Computed values

HSE06 run on Al2S2IBr in Cm finished: calculated least direct gap = 2.75 eV, calculated band gap with spin-orbit coupling = 2.67 eV, calculated least direct gap with spin-orbit coupling = 2.69 eV
HSE06 run on SnSb2O6 in P-31m finished: calculated least direct gap = 2.70 eV, calculated band gap with spin-orbit coupling = 2.26 eV, calculated least direct gap with spin-orbit coupling = 2.69 eV
HSE06 run on C10H22 in P-1 finished: calculated least direct gap = 8.18 eV, calculated band gap with spin-orbit coupling = 8.12 eV
HSE06 run on BaCsAs in Pnma finished: calculated least direct gap = 1.82 eV, calculated band gap with spin-orbit coupling = 1.82 eV
HSE06 run on Bi2OSe2 in P4/nmm finished: calculated least direct gap = 1.11 eV, calculated band gap with spin-orbit coupling = 0.46 eV, calculated least direct gap with spin-orbit coupling = 0.46 eV
HSE06 run on IrAlAcO6 in P312 finished: calculated least direct gap = 1.95 eV
HSE06 run on Ca2SrSiO in P4/mmm finished: calculated least direct gap = 0.15 eV, calculated band gap with spin-orbit coupling = 0.12 eV, calculated least direct gap with spin-orbit coupling = 0.12 eV
HSE06 run on C11H14N2O6S in P21 finished: calculated least direct gap = 4.74 eV, calculated band gap with spin-orbit coupling = 4.74 eV
HSE06 run on SnYCsI6 in P312 finished: calculated least direct gap = 3.43 eV, calculated band gap with spin-orbit coupling = 3.16 eV, calculated least direct gap with spin-orbit coupling = 3.16 eV
HSE06 run on AgCs2I3 in Pnma finished: calculated least direct gap = 3.83 eV, calculated band gap with spin-orbit coupling = 3.56 eV, calculated least direct gap with spin-orbit coupling = 3.56 eV
r2SCAN+rVV10 run on CsPaOBr4 in C2/m finished: calculated least direct gap = 2.54 eV, calculated band gap with spin-orbit coupling = 2.20 eV
r2SCAN+rVV10 run on InGeAsS in P3m1 finished: calculated least direct gap = 0.91 eV
HSE06 run on Tl2PbBr4 in Pbam finished: calculated least direct gap = 3.45 eV, calculated band gap with spin-orbit coupling = 2.89 eV, calculated least direct gap with spin-orbit coupling = 2.95 eV
HSE06 run on AmOBr in P4/nmm finished: calculated least direct gap = 2.29 eV
r2SCAN+U+rVV10 run on Rb3NaV2Cl9 in C2/m finished: calculated least direct gap = 0.16 eV
HSE06 run on HfSc3Li3S8 in R-3m finished: calculated least direct gap = 2.32 eV, calculated band gap with spin-orbit coupling = 2.26 eV, calculated least direct gap with spin-orbit coupling = 2.26 eV
HSE06 run on NaCa2MnCl8 in P2/m finished: calculated least direct gap = 2.14 eV
HSE06 run on Cu4ZrTe4 in I-42m finished: calculated least direct gap = 2.18 eV, calculated band gap with spin-orbit coupling = 1.84 eV, calculated least direct gap with spin-orbit coupling = 2.08 eV
HSE06 run on TaAgS3 in Cmcm finished: calculated least direct gap = 0.81 eV, calculated band gap with spin-orbit coupling = 0.40 eV, calculated least direct gap with spin-orbit coupling = 0.82 eV
r2SCAN run on MgBi2PbO6 in R3 finished: calculated least direct gap = 2.83 eV, calculated band gap with spin-orbit coupling = 2.50 eV
HSE06 run on Ni2K2RbF7 in I4/mmm finished: calculated least direct gap = 6.30 eV
r2SCAN run on KNaB2H8 in R-3m finished: calculated least direct gap = 7.06 eV
r2SCAN+rVV10 run on VN3S2Br2 in P-1 finished: calculated least direct gap = 0.85 eV
HSE06 run on NiZnP4O12 in C2/c finished: calculated least direct gap = 6.15 eV
HSE06 run on CsH3FPO4 in Pbca finished: calculated least direct gap = 7.49 eV, calculated band gap with spin-orbit coupling = 7.48 eV
HSE06 run on ZnBiBaF7 in P21/c finished: calculated least direct gap = 6.78 eV, calculated band gap with spin-orbit coupling = 5.83 eV, calculated least direct gap with spin-orbit coupling = 5.83 eV
HSE06 run on C18H12N6NiS4 in P-1 finished: calculated least direct gap = 2.12 eV, calculated band gap with spin-orbit coupling = 2.09 eV
HSE06 run on BaCrF5 in C2/c finished: calculated least direct gap = 4.99 eV
HSE06 run on CeIBrF in R3m finished: calculated least direct gap = 3.96 eV
r2SCAN+rVV10 run on ThAg2Ba2Se5 in C2/m finished: calculated least direct gap = 1.55 eV, calculated band gap with spin-orbit coupling = 1.25 eV
HSE06 run on C5H16CrN2O4 in P-1 finished: calculated least direct gap = 4.73 eV, calculated band gap with spin-orbit coupling = 4.68 eV
HSE06 run on BiTe2 in C2/m finished: calculated least direct gap = 0.72 eV, calculated band gap with spin-orbit coupling = 0.15 eV, calculated least direct gap with spin-orbit coupling = 0.29 eV